Simulation summary

Q: What does BEEF-vdW give for HfZrTaSe6 (R3, rhombohedral) (remark: doubtful: it includes the strain energy of another functional's geometry)?
A: The formation energy per atom is -1.10 eV per atom.

Q: What does DFT-PBEsol give for Ag2Co6CuIrAl6 (I4mm, tetragonal)?
A: The formation energy per atom is -0.07 eV per atom.

Task: estimate the AM05 result for Co5Pt2Ni (R3m, rhombohedral) (remark: doubtful: it includes the strain energy of another functional's geometry).
Answer: formation energy per atom 0.09 eV per atom

Q: What does DFT-HSE06 give for NiAlNO (P4/nmm, tetragonal) (remark: doubtful: it includes the strain energy of another functional's geometry)?
A: The formation energy per atom is -1.22 eV per atom.

Q: What does DFT-r2SCAN give for MoW2Mn6Si3 (C2/m, monoclinic)?
A: The formation energy per atom is -0.08 eV per atom.

Q: What does PET-OMat-S (machine-learned potential) give for HfTa3C2As2 (P3m1)?
A: The formation energy per atom is -0.71 eV per atom.

Q: What does optPBE-vdW give for TiV2SnO (Cmcm, orthorhombic) (remark: doubtful: it includes the strain energy of another functional's geometry)?
A: The formation energy per atom is -0.93 eV per atom.

Q: What does DFT-r2SCAN give for Cd4HgS4Se (Imm2)?
A: The formation energy per atom is -0.70 eV per atom.

Task: estimate the DFT-PBEsol result for GdY3C8 (Immm, orthorhombic).
Answer: formation energy per atom -0.22 eV per atom

Q: What does r²SCAN+SOC give for Pt6Ga8Si (R-3) (remark: doubtful: it includes the strain energy of another functional's geometry)?
A: The formation energy per atom is -0.59 eV per atom.

Task: estimate the GAM result for Co2NiAg (P4mm) (remark: doubtful: it includes the strain energy of another functional's geometry).
Answer: formation energy per atom 0.27 eV per atom

Task: estimate the rVV10 result for UCoGe (Pnma, orthorhombic) (remark: doubtful: it includes the strain energy of another functional's geometry).
Answer: formation energy per atom -0.34 eV per atom

Q: What does DFT-PBEsol give for Ti2NbRu3 (P4/mmm, tetragonal)?
A: The formation energy per atom is -0.57 eV per atom.

Task: estimate the MACE-MPA-0 (machine-learned potential) result for Mg2Cd3S3Se2 (Imm2).
Answer: formation energy per atom -0.93 eV per atom

Q: What does rev-vdW-DF2 give for Si3CGe2 (P3m1, trigonal) (remark: doubtful: it includes the strain energy of another functional's geometry)?
A: The formation energy per atom is 0.33 eV per atom.

Q: What does DFT-r2SCAN give for LaTl2BiSe4 (P2/m)?
A: The formation energy per atom is -1.08 eV per atom.